Crystal & Symmetry & Case & Method & Remark & Result \\
\hline
HfZr3Au2 & P4mm & - & DFT-PBEsol & - & V/N 20.3 Å³ per atom \\
In₆AlSb₇ & Cm, #8 & lead incorporated on the indium sublattice (Pb_{In}) (site 4 of 6), 1 out of 18 & DFT-PBEsol & - & ΔE_sub 0.91 eV \\
Pt₄Cu₃ & I4/mmm, #139 & gallium incorporated on the platinum sublattice (Ga_{Pt}) (site 1 of 2), 1 out of 20 & DFT-PBEsol & - & electronic DOS in a window of about ±0.4 eV centered on the Fermi energy 0.837 states/eV per atom \\
Sc₃In₂Se₆ & C2/m, #12 & - & DFT-PBEsol & - & Θ_D (elastic) 266.4 K \\
tetragonal SrMoO₄ & - & silver incorporated on the molybdenum sublattice (Ag_{Mo}), 1 out of 4 & DFT-r2SCAN & - & c 12.10 Å; mean distance between the dopant and its 4 nearest neighbours 1.953 Å; atomic volume change ΔΩ/Ω_0 1.579 % \\
Bi2MnNiO6 & P21/c & - & DFT-HSE06 & - & theoretical largest E_g near the Fermi energy 2.126 eV; theoretical gap between the highest occupied and lowest unoccupied levels 2.126 eV; maximum site-projected spin moment 2.817 μB \\
ZnSnBi₂ & I4̄2d, #122 & - & DFT-HSE06 & doubtful: it includes the strain energy of another functional's geometry & enthalpy of formation 0.03 eV atom⁻¹ \\
YNi₃Cu₂ & P6/mmm, #191 & cobalt incorporated on the copper sublattice (Co_{Cu}), 1 out of 12 & DFT-r2SCAN & - & electronic DOS in a window of about ±0.4 eV centered on the Fermi energy 0.759 states/eV per atom; spin polarization ratio near the Fermi energy -24.35 %; maximum site-projected spin moment 1.653 μB \\
(110)-oriented Ta₅W₄Pd surface & P4/mmm, #123 & film thickness 9.1 Å & SG4 & - & electronic DOS in a window of about ±0.2 eV centered on the Fermi energy 0.776 states/eV per atom \\
Cs₄LiNi₅S₈ & Pm, #6 & short dopant–dopant distance & DFT-PBEsol & - & theoretical largest E_g near the Fermi energy 0.458 eV; theoretical gap between the highest occupied and lowest unoccupied levels 0.000 eV \\
(101̄1)-oriented CoAs₂O₆ surface & P3̄1m, #162 & film thickness 6.1 Å & DFT-HSE06 & not the ground state & CBM depth below vacuum 4.65 eV \\
GaB₂N₃ & Amm2, #38 & - & r2SCAN+rVV10 & - & density 3.657 g/cc; average nearest-neighbour interatomic distance 1.518 Å; a 6.300 Å; b-axis length 8.164 Å; c 4.710 Å; mean B–neighbor distance (3 nearest neighbors) 1.460 Å \\